{"formula": "O interstitial near the amorphous Al2O3/amorphous InGaZnO4 interface", "case": "5.0 Å from interface 2 on the a-Al2O3 side, q = 0: 2 Al + 1 O neighbours, q = -2: 3 Al neighbours, EF = E_VBM(a-InGaZnO4), O2 molecule as reference", "xc": "r2SCAN", "remark": "one site in one model; its depth differs with its charge; not checked against measurements", "formation energy (charge -2) [eV]": 3.05}